TiHgS2 (R-3m, #166), on the lattice of ZrHgS2
functional: HSE06
calculated band gap: 0.38 eV

Re2S2TeSe (Imm2, #44)
functional: PBEsol
volume: 19.8 Å³ per atom

Cu2CdSiTe4 (Ama2, #40), +4.5% shear strain between [100] and [010]
functional: HSE06
mean distance to the nearest neighbour: 2.589 Å
shortest distance from Si to its first shell of neighbours: 2.536 Å
longest distance from Si to its first shell of neighbours: 2.555 Å

TiTeSe4O12 (P-1, #2)
functional: r2SCAN
mean electron mass: 1.78 electron masses

W2Ru7Pt (P3m1, #156)
functional: BLYP
density of states within about 0.2 eV of the Fermi level: 0.879 states/eV per atom

LaSn (Pm-3m, #221)
functional: BEEF-vdW
remark: without LO-TO splitting
top optical phonon: 100 cm⁻¹

RbIBr2 (R-3m), +2.4% uniaxial strain along [0001]
functional: HSE06
volume: 55.6 Å³ per atom

CuAgNi2Al2 (Amm2, #38)
functional: EAM (force field)
remark: doubtful: it relaxed to a cell whose proportions differ from the given one's by over 8%
lowest optical phonon at the zone centre (negative if imaginary): -80.01 cm⁻¹